Computed values

orthorhombic C12H10Br2CdN4S4 [P2_12_12, no. 18] / r2SCAN+rVV10 / H 1s orbital occupancy per atom 0.6 / occupied H 1s band centre relative to the VBM -6.75 eV / S 3p orbital occupancy per atom 4.1 / occupied S 3p band centre relative to the VBM -2.78 eV / Br 4p orbital occupancy per atom 5.7 / occupied Br 4p band centre relative to the VBM -0.98 eV
MgCu7 [Fm-3m] / r²SCAN / Cu 3d orbital occupancy per atom 9.8 / occupied Cu 3d band center relative to the Fermi level -3.11 eV
tetragonal AgRh3Sb4Sr2 [P-4m2, no. 115] / r²SCAN / Sb 5p orbital occupancy per atom 3.7 / occupied Sb 5p band center relative to the Fermi level -3.40 eV
orthorhombic Au6Mg5 [Immm, no. 71] / r²SCAN / Au 5d orbital occupancy per atom 9.8 / occupied Au 5d band center relative to the Fermi level -4.85 eV
monoclinic CH6N8O5 [P2_1/m, no. 11] / r2SCAN+rVV10 / N 2p orbital occupancy per atom 2.9 / occupied N 2p band centre relative to the VBM -4.68 eV
rhombohedral K3N4O12Rb [R32, no. 155] / r²SCAN / Rb 4p orbital occupancy per atom 6.0 / occupied Rb 4p band centre relative to the VBM -8.74 eV / K 3p orbital occupancy per atom 6.0 / occupied K 3p band centre relative to the VBM -11.48 eV / N 2p orbital occupancy per atom 1.8 / occupied N 2p band centre relative to the VBM -7.69 eV
C4H6ClN3Zn [P21/c] / r2SCAN+rVV10 / H 1s orbital occupancy per atom 0.6 / occupied H 1s band centre relative to the VBM -4.38 eV / Cl 3p orbital occupancy per atom 5.7 / occupied Cl 3p band centre relative to the VBM -0.76 eV
triclinic C10H9BrN4OS [P-1, no. 2] / r2SCAN+rVV10 / N 2p orbital occupancy per atom 3.2 / occupied N 2p band centre relative to the VBM -5.58 eV / S 3p orbital occupancy per atom 4.4 / occupied S 3p band centre relative to the VBM -1.72 eV / Br 4p orbital occupancy per atom 5.0 / occupied Br 4p band centre relative to the VBM -2.40 eV
tetragonal Al3Pd2Ti [P4/mmm, no. 123] / r²SCAN / Ti 3d orbital occupancy per atom 3.0 / occupied Ti 3d band center relative to the Fermi level -1.37 eV / Pd 4d orbital occupancy per atom 9.4 / occupied Pd 4d band center relative to the Fermi level -4.17 eV / Al 3p orbital occupancy per atom 2.2 / occupied Al 3p band center relative to the Fermi level -3.78 eV
tetragonal Ba3InZn2 [P4/mmm, no. 123] / r²SCAN / Ba 5p orbital occupancy per atom 6.0 / occupied Ba 5p band center relative to the Fermi level -14.11 eV / Zn 3d orbital occupancy per atom 10 / occupied Zn 3d band center relative to the Fermi level -7.28 eV / In 5s orbital occupancy per atom 1.7 / occupied In 5s band center relative to the Fermi level -4.95 eV
antiperovskite OPbSr3 [Pm-3m, no. 221] / r2SCAN+rVV10 / Pb 6s orbital occupancy per atom 1.7 / occupied Pb 6s band center relative to the Fermi level -8.36 eV / Pb 6p orbital occupancy per atom 4.5 / occupied Pb 6p band center relative to the Fermi level -1.57 eV / O 2p orbital occupancy per atom 5.4 / occupied O 2p band center relative to the Fermi level -4.59 eV
monoclinic C6H20N2O8P2 [P2_1/c, no. 14] / r2SCAN+rVV10 / C 2p orbital occupancy per atom 3.0 / occupied C 2p band centre relative to the VBM -3.70 eV / H 1s orbital occupancy per atom 0.6 / occupied H 1s band centre relative to the VBM -5.08 eV / P 3p orbital occupancy per atom 1.1 / occupied P 3p band centre relative to the VBM -5.02 eV